{"compound": "AgV(SO4)2", "space_group": "C2/m", "method": "r²SCAN+U shifted to the HSE06 gap", "n(0)": 1.74, "optical permittivity ε_opt": 3.01, "refractive index at a wavelength of 589 nm": 1.77, "optical birefringence (λ → ∞)": 0.057, "refractive-index anisotropy at 589 nm": 0.070, "Abbe number": 31}